DFT results

At the r2SCAN meta-GGA level, ZrTaCSn in P3m1 (P3m1-type order, 33% pairs of dissimilar atoms) shows a theoretical density of 10.02 g cm⁻³, a mean NN distance of 2.430 Å, an a-axis length of 3.271 Å and a c lattice constant of 28.83 Å.
According to r2SCAN meta-GGA, CdAg<sub>2</sub>GeTe<sub>3</sub>Se in Cm has a theoretical density of 5.832 g cm⁻³, a mean NN distance of 2.585 Å, an a-axis length of 8.777 Å, a b of 8.894 Å, a c lattice constant of 7.629 Å and an interaxial angle β in the conventional cell of 124.4 degrees.
According to r2SCAN meta-GGA, Fe<sub>4</sub>Si<sub>3</sub>Ge<sub>3</sub> in C222 has a theoretical density of 6.961 g cm⁻³, a mean NN distance of 2.255 Å, an a-axis length of 7.603 Å, a b of 7.640 Å, a c lattice constant of 8.633 Å and a mean first-shell distance at the Fe site of 2.459 Å.
According to r²SCAN+rVV10, PbSnC<sub>2</sub> in P3m1 has a theoretical density of 8.119 g cm⁻³, a mean NN distance of 2.099 Å, an a-axis length of 3.501 Å, a c lattice constant of 26.98 Å and a mean first-shell distance at the Sn site of 2.165 Å.
At the HSE06 hybrid DFT level, Li2HgBr4 in Aem2 shows a theoretical density of 4.176 g cm⁻³, a mean NN distance of 2.524 Å, an a-axis length of 8.464 Å, a b of 8.439 Å and a c lattice constant of 11.89 Å.
According to r2SCAN meta-GGA, BaSb<sub>4</sub>O<sub>6</sub> in P4/mmm has a theoretical density of 6.825 g cm⁻³, a mean NN distance of 2.242 Å, an a-axis length of 4.504 Å, a c lattice constant of 8.642 Å and a mean first-shell distance at the Sb site of 2.255 Å.
According to r2SCAN meta-GGA, LiZr3O6 in Cm has a theoretical density of 4.972 g cm⁻³, a mean NN distance of 2.025 Å, an a-axis length of 15.20 Å, a b of 3.188 Å, a c lattice constant of 5.193 Å and an interaxial angle β in the conventional cell of 91.39 degrees.
According to DFT (PBEsol), Co<sub>5</sub>B<sub>2</sub> in Cmmm has a theoretical density of 8.542 g cm⁻³, a mean NN distance of 2.049 Å, an a-axis length of 3.221 Å, a b of 15.00 Å, a c lattice constant of 2.544 Å and a mean first-shell distance at the Co site of 2.194 Å.
At the r2SCAN meta-GGA level, Al<sub>2</sub>ZnIr<sub>2</sub>MnZr<sub>2</sub> in Fmm2 shows a theoretical density of 9.968 g cm⁻³, a mean NN distance of 2.684 Å, an a-axis length of 8.796 Å, a b of 8.811 Å, a c lattice constant of 12.74 Å and an average of the 14 shortest interatomic distances from the Zn site of 2.900 Å.
According to r2SCAN meta-GGA, Al<sub>6</sub>Cu<sub>2</sub>CoPt in P3m1 has a theoretical density of 6.165 g cm⁻³, a mean NN distance of 2.428 Å, an a-axis length of 4.121 Å, a c lattice constant of 9.944 Å and an average of the 11 shortest interatomic distances from the Co site of 2.552 Å.
According to DFT (PBEsol), RbSeO<sub>4</sub>F in P-1 has a theoretical density of 3.375 g cm⁻³, a mean NN distance of 1.763 Å, an a-axis length of 5.620 Å, a b of 6.032 Å, a c lattice constant of 7.803 Å and an average of the 3 shortest interatomic distances from the Se site of 1.636 Å.
According to r2SCAN meta-GGA, Au<sub>2</sub>PdNi<sub>3</sub>Ta<sub>2</sub> in Ibam (Ibam-type order, 25% pairs of dissimilar atoms) has a theoretical density of 15.15 g cm⁻³, a mean NN distance of 2.613 Å, an a-axis length of 7.046 Å, a b of 11.60 Å and a c lattice constant of 5.569 Å.